Simulation summary

formula & space group & theory & incompressibility [GPa] \\
\hline
C4H20MnN4Te2 & C2/c & r2SCAN+rVV10 & 14 \\
orthorhombic vanadium aluminum carbide V$_5$AlC$_2$ & Immm & r²SCAN & 224 \\
tetragonal CaPt$_2$B$_2$C & I4/mmm & r²SCAN & 190 \\
trigonal CaPdSeO$_6$ & P312 & r²SCAN & 121 \\
hexagonal hafnium tin carbide Hf$_4$SnC$_3$ & P6$_3$/mmc & r²SCAN & 184 \\
Sr3B2N4 & Pm-3m & r²SCAN & 77 \\
hexagonal tantalum aluminum boride Ta$_4$AlB$_{10}$ & P6/mmm & r²SCAN & 275 \\
CuAl7 & Fm-3m & r²SCAN & 99 \\